Simulation summary

With r2SCAN, we obtain for an O atom (bonded to 3 In and 1 Ga; 3.38 Å from the defect) at interstitial H (charge -1; as H on metal; nearest metals In at 1.8 Å, In at 2.1 Å, Zn at 2.9 Å, In at 3.4 Å and In at 3.5 Å) in low-density a-InGaZnO$_4$ (ρ = 5.53 g/cm³) (remark: not checked against measurements; a learned potential made the glass; usually not the lowest form at this charge; without the cell's charged background, about 0.2 eV higher per unit of positive charge; with the core hole its sign may differ) an initial-state O 1s core-level binding energy shift relative to the O average in the defect-free film of 0.14 eV and an O 1s binding energy shift without final-state effects, relative to the same atom in the absence of the defect of -0.09 eV.
With r2SCAN, we obtain for an O atom (bonded to 2 Ga and 1 Zn; 2.75 Å from the defect) at interstitial H (charge -1; as H on metal; nearest metals Ga at 1.6 Å, Zn at 2.1 Å, Ga at 2.6 Å, Zn at 2.7 Å and Ga at 3.1 Å) in amorphous In-Ga-Zn oxide (In:Ga:Zn = 1:1:2) (remark: not checked against measurements; a learned potential made the glass; usually not the lowest form at this charge; without the cell's charged background, about 0.2 eV higher per unit of positive charge; with the core hole its sign may differ) an initial-state O 1s core-level binding energy shift relative to the O average in the defect-free film of -0.13 eV and an O 1s binding energy shift without final-state effects, relative to the same atom in the absence of the defect of -0.34 eV.
With r2SCAN, we obtain for an O atom (bonded to 3 In and 1 Zn; 3.78 Å from the defect) at an O vacancy (charge 0; the missing O was bonded to 4 In; nearest metals In at 1.7 Å, In at 2.1 Å, In at 2.2 Å, In at 2.4 Å and Ga at 3.4 Å) in amorphous In-Ga-Zn oxide (In:Ga:Zn = 3:1:2) (remark: not checked against measurements; a learned potential made the glass; includes a lasting rearrangement of the glass; with the core hole its sign may differ) an initial-state O 1s core-level binding energy shift relative to the O average in the defect-free film of -0.10 eV and an O 1s binding energy shift without final-state effects, relative to the same atom in the absence of the defect of -0.12 eV.
With r2SCAN, we obtain for an O atom (bonded to 2 Ga and 1 Zn; 2.83 Å from the defect) at interstitial H (charge -1; as H on metal; nearest metals Ga at 1.6 Å, Ga at 2.4 Å, Zn at 2.4 Å, Ga at 2.8 Å and Zn at 2.9 Å) in In-Ga-Zn oxide (amorphous, 1:3:2 metal atomic ratio) (remark: not checked against measurements; a learned potential made the glass; usually not the lowest form at this charge; includes a lasting rearrangement of the glass; without the cell's charged background, about 0.2 eV higher per unit of positive charge; with the core hole its sign may differ) an initial-state O 1s core-level binding energy shift relative to the O average in the defect-free film of 0.13 eV and an O 1s binding energy shift without final-state effects, relative to the same atom in the absence of the defect of 0.05 eV.
With r2SCAN, we obtain for an O atom (bonded to 2 In and 1 Ga; 2.11 Å from the defect) at interstitial H (charge -1; as a hydroxyl; nearest metals Zn at 2.4 Å, Ga at 2.9 Å, In at 2.9 Å, In at 2.9 Å and In at 3.0 Å) in In-Ga-Zn oxide (amorphous, 2:1:1 metal atomic ratio) (remark: not checked against measurements; a learned potential made the glass; it may ionize in a larger cell; metals trap two of the electrons, and in HSE06 such forms are almost never as stable as charge +1; without the cell's charged background, about 0.2 eV higher per unit of positive charge; with the core hole its sign may differ) an initial-state O 1s core-level binding energy shift relative to the O average in the defect-free film of -0.26 eV and an O 1s binding energy shift without final-state effects, relative to the same atom in the absence of the defect of 0.03 eV.